When the ligand transfer F* + Si(CH3)3(OCH3) → OCH3* + SiF(CH3)3, which hands OCH3 to a top Si atom (originally bonded to 3 O and 1 F) on α-cristobalite SiO2(101) with 4.9 × 10¹⁴ F atoms per cm² (1.63 nm² slab cell) is calculated with ωB97M-V//r2SCAN+rVV10 with a CCSD(T) cluster correction (remark: not checked against measurements), the adsorption energy before reaction (negative if bound) is -0.47 eV, the reaction energy (from the separated reactants to the separated products) is -0.26 eV, the reaction energy (from the separated reactants to the adsorbed products, before desorption) is -0.60 eV and the desorption energy of the gaseous product is 0.34 eV.

We ran r2SCAN+rVV10 on the reaction PH2C(CH3)3(g) → PHC(CH3)3* + H* (dissociative adsorption; PHC(CH3)3 goes to the Si rest atom and H to the Si adatom) at an adatom and the nearest rest atom (bare Si and bare Si) on 2×2 adatom structure of clean Si(111) (in-plane supercell area 1.54 nm²) (remark: not checked against measurements; the path was followed in a higher electronic state; the surface has already gained unpaired spins) and found that its adsorption energy before reaction (negative if bound) is -1.19 eV.

When the etch step (*Ge)GeHF2 + H2O(g) → *GeH + GeHF2(OH)(g) (H2O breaking the last Ge-Ge back bond) on Ge(111), with one H on each top Ge atom (1.25 nm² cell) is calculated with HSE06-D3(BJ)//r2SCAN+rVV10 (remark: not checked against measurements), the adsorption energy before reaction (negative if bound) is -0.26 eV, the reaction energy (from the separated reactants to the separated products) is 0.45 eV, the reaction energy (from the separated reactants to the adsorbed products, before desorption) is 0.17 eV and the desorption energy of the gaseous product is 0.27 eV.